Calculated properties

Within LAK with a full core hole on r2SCAN geometries, an O atom (neighbours In at 2.02 Å (which has 5 O), In at 2.06 Å (5 O), In at 2.10 Å (6 O)) in In-Ga-Zn oxide (amorphous, 3:2:1 metal atomic ratio) (defect-free quenched configuration #7, spectral broadening 1 eV, measured ZnO peak used as the energy calibration standard) (remark: such values missed their lab check; a learned potential made the glass) is found to have an onset of the O K-edge absorption (where the cross-section reaches 0.25 Mb) of 531.41 eV, a centroid of the O K-edge absorption (over 528 to 548 eV) of 538.36 eV, a peak energy of the O K-edge absorption (1st of 3 peaks) of 533.1 eV, a peak energy of the O K-edge absorption (2nd of 3 peaks) of 536.0 eV and a peak energy of the O K-edge absorption (3rd of 3 peaks) of 544.3 eV.
An O atom (neighbours Zn at 1.91 Å (which has 4 O), Zn at 2.00 Å (4 O), Zn at 2.01 Å (4 O), In at 2.13 Å (4 O); 2.89 Å from the defect) at an O vacancy (charge 0; the missing O was bonded to 1 In and 2 Zn; nearest metals Zn at 1.4 Å, Zn at 1.7 Å, In at 1.9 Å, Zn at 3.4 Å and Zn at 3.5 Å) in amorphous In-Zn oxide (In:Zn = 1:1) (1 eV broadening, energy scale calibrated to ZnO's measured peak) was studied in LAK with a full core hole on r2SCAN geometries (remark: such values missed their lab check; a learned potential made the glass), where its onset of the O K-edge absorption (where the cross-section reaches 0.25 Mb) equals 532.30 eV, its centroid of the O K-edge absorption (over 528 to 548 eV) equals 538.62 eV, its peak energy of the O K-edge absorption (1st of 2 peaks) equals 534.7 eV and its peak energy of the O K-edge absorption (2nd of 2 peaks) equals 537.5 eV.